Simulation summary

tetragonal ReScTi (space group I4mm) by DFT-r2SCAN -> density 8.49 g/cm³, energy above competing phases 127 meV/atom, cohesive energy 5.61 eV/atom, states at Fermi level 0.52 per eV per atom
KSbF6 (space group P42/mcm) by r2SCAN+rVV10 -> density 3.56 g/cm³, energy above competing phases 16 meV/atom, cohesive energy 3.93 eV/atom; vs observed: KSbF6 (cubic, Ia-3): density = 3.457 g/cm³
rhombohedral CCl$_{2}$Ta$_{2}$ (space group R-3m), ISPIN = 1 by r2SCAN+rVV10 -> density 9.40 g/cm³, cohesive energy 6.46 eV/atom, states at Fermi level 0.25 per eV per atom
Rb2Sr2Ir2O9 (space group P-3m1) by DFT-r2SCAN -> density 6.69 g/cm³, energy above competing phases 7 meV/atom, cohesive energy 4.67 eV/atom
orthorhombic CuTe$_{3}$ThTl (space group Cmcm) by r2SCAN+rVV10 -> density 7.69 g/cm³, energy above competing phases -10 meV/atom, cohesive energy 4.26 eV/atom
cubic sodium aluminate (space group Fd-3m) by DFT-r2SCAN -> density 3.70 g/cm³, energy above competing phases 114 meV/atom, cohesive energy 5.29 eV/atom; vs observed: NaAlO2 (orthorhombic, Pna21): density = 2.754 g/cm³
monoclinic FHg$_{7}$NiO (space group C2/m) by DFT-r2SCAN -> density 12.01 g/cm³, energy above competing phases 67 meV/atom, cohesive energy 1.60 eV/atom, states at Fermi level 0.25 per eV per atom
monoclinic Ag$_{4}$Rb$_{2}$S$_{3}$ (space group C2/m) by DFT-r2SCAN -> density 5.30 g/cm³, energy above competing phases -4 meV/atom, cohesive energy 3.03 eV/atom
tetragonal Mn$_{6}$NPt$_{2}$ (space group P4/mmm) by DFT-PBE -> density 10.57 g/cm³, energy above competing phases 25 meV/atom, cohesive energy 4.72 eV/atom, states at Fermi level 0.61 per eV per atom
tetragonal KTe$_{2}$Tl (space group I4/mcm) by r2SCAN+rVV10 -> density 6.04 g/cm³, cohesive energy 2.73 eV/atom
orthorhombic uranium tetraaluminide (space group Imma) by DFT-PBE -> density 6.11 g/cm³, energy above competing phases 4 meV/atom, cohesive energy 4.12 eV/atom, states at Fermi level 1.45 per eV per atom; vs observed: density = 6 g/cm³ (293 K)
rhombohedral Au$_{3}$S$_{2}$Tl (space group R-3m) by r2SCAN+rVV10 -> density 8.72 g/cm³, energy above competing phases 64 meV/atom, cohesive energy 3.48 eV/atom